Simulation summary

1. LiCuZr4Sb6 (I-42m): SCAN (remark: doubtful) alloy formation enthalpy from the P-4m2 parent compounds CuZr2Sb3 and LiZr2Sb3 3.853 meV/atom